Compound & Space group & Functional & Remark & Magnetization M [μ_B/atom] \\
\hline
Rb2KNiF6 & I4/mmm & r2SCAN+U & the magnetic order is undecided & 0.10 \\
Sc$_5$MnSi$_4$ & C2/m, no. 12 & PBE & - & 0.00 \\
rhombohedral ScF$_3$ & R$\bar{3}$c, no. 167 & r²SCAN & - & 0.00 \\
K$_2$PdBr$_2$Cl$_2$ & C2, no. 5 & r²SCAN & - & 0.00 \\
FeRhTe & F$\bar{4}$3m, no. 216 & r²SCAN & - & 0.00 \\
CsPbBiF$_6$ & Ima2, no. 46 & r²SCAN & - & 0.00 \\
Cs$_2$Re$_2$Se$_5$ & R$\bar{3}$c, no. 167 & r2SCAN+rVV10 & - & 0.00 \\
HgBe2O3 & Cmmm & r²SCAN & - & 0.00 \\
LaLuAg2Au2 & Imm2 & r²SCAN & - & 0.00 \\
MgPdI4 & Cm & r2SCAN+rVV10 & - & 0.00 \\
Sc$_7$Ti$_3$Ge$_2$Si$_8$ & Pm, no. 6 & PBE & - & 0.00 \\
IrTeI & Pnma, no. 62 & r2SCAN+rVV10 & - & 0.00 \\
BaCaPb & Pnma, no. 62 & r²SCAN & - & 0.00 \\
TiNb$_6$Be & Pm$\bar{3}$, no. 200 & r²SCAN & - & 0.00 \\
GdAlO$_3$ & R$\bar{3}$c, no. 167 & PBE & - & 0.00 \\
Ca$_5$Pt$_2$Sn & I4/mcm, no. 140 & PBE & - & 0.00 \\